DFT results

| Formula | Symmetry | System | Theory | Remark | Result |
|---|---|---|---|---|---|
| ScTi2N | Cmmm | - | PBEsol | - | electronic DOS in a window of about ±0.2 eV centered on the Fermi energy 0.867 states/eV per atom; mean Fermi velocity ⟨v_F⟩ 2.648 10⁵ m/s; Hill shear modulus 71.99 GPa; Hill Young's modulus E_H 181.1 GPa; intraband plasma frequency ω_p (isotropic average) 3.849 eV; orientationally averaged ρλ figure of merit 10.84 10⁻¹⁶ Ω m² |
| Mo4GeSn3 | P-43m | - | PBEsol+SOC | - | electronic DOS in a window of about ±0.2 eV centered on the Fermi energy 0.745 states/eV per atom; highest spin moment of any atom 1.824 μ_B; largest orbital moment magnitude on any atom 0.030 μ_B |
| Pt4Sb | I4/m | - | r2SCAN | - | electronic DOS in a window of about ±0.2 eV centered on the Fermi energy 0.756 states/eV per atom |
| TiZn2Sb | P4/mmm | - | HSE06 | - | electronic DOS in a window of about ±0.2 eV centered on the Fermi energy 0.473 states/eV per atom |
| CaPdAl6 | P4/mmm | -2.4% biaxial strain in the (001) plane, other dimensions held | LAK | - | electronic DOS in a window of about ±0.2 eV centered on the Fermi energy 0.259 states/eV per atom |
| V5Pd | Cmmm | - | r2SCAN | - | electronic DOS in a window of about ±0.2 eV centered on the Fermi energy 0.857 states/eV per atom |
| Zr2TaN3 | Immm | - | r2SCAN | - | electronic DOS in a window of about ±0.2 eV centered on the Fermi energy 0.342 states/eV per atom; intraband plasma frequency ω_p (isotropic average) 8.643 eV; orientationally averaged ρλ figure of merit 6.461 10⁻¹⁶ Ω m² |
| HfAu | P4/nmm | on the lattice of TaAu | MS2 | - | electronic DOS in a window of about ±0.2 eV centered on the Fermi energy 0.591 states/eV per atom |
| niobium subnitride | Pnnm | - | r2SCAN | - | electronic DOS in a window of about ±0.2 eV centered on the Fermi energy 0.454 states/eV per atom; intraband plasma frequency ω_p (isotropic average) 5.216 eV; orientationally averaged ρλ figure of merit 10.51 10⁻¹⁶ Ω m² |
| NbCu2Al3 | P4/mmm | - | LDA | - | electronic DOS in a window of about ±0.2 eV centered on the Fermi energy 0.391 states/eV per atom |
| AgAl4Si | P4/mmm | - | r2SCAN+rVV10 | doubtful | electronic DOS in a window of about ±0.2 eV centered on the Fermi energy 0.321 states/eV per atom |
| In5N2PAs2 | R3m | - | r2SCAN | - | electronic DOS in a window of about ±0.2 eV centered on the Fermi energy 0.103 states/eV per atom |
| Mg2AlSn | I4/mmm | - | HISS+SOC | - | electronic DOS in a window of about ±0.2 eV centered on the Fermi energy 0.346 states/eV per atom; mean Fermi velocity ⟨v_F⟩ 13.88 10⁵ m/s |
| NiAuIn2 | P-3m1 | - | r2SCAN+rVV10 | - | electronic DOS in a window of about ±0.2 eV centered on the Fermi energy 0.399 states/eV per atom; mean Fermi velocity ⟨v_F⟩ 9.016 10⁵ m/s |
| rock-salt TaC | Fm-3m | -1.5% uniaxial strain along [111] | LDA | - | electronic DOS in a window of about ±0.2 eV centered on the Fermi energy 0.304 states/eV per atom; mean Fermi velocity ⟨v_F⟩ 9.613 10⁵ m/s; strain energy 3.311 meV atom⁻¹; tension-positive uniaxial stress -6.749 GPa |
| Hf2Ru6C | Fm-3m | - | SCAN | - | electronic DOS in a window of about ±0.2 eV centered on the Fermi energy 0.848 states/eV per atom |